DFT results

Crystal; Case; Functional; Remark; CTL (0/-1) relative to the o-HfO2 VBM [eV]; CTL (-1/-2) relative to the o-HfO2 VBM [eV]
vacant O site near the interface of orthorhombic-phase HfO2(100) on amorphous SiO2; within orthorhombic-phase HfO2 at a distance of 0.7 Å from interface 1; HSE06; "one site in one model; this method missed its lab check"; 5.69; 5.91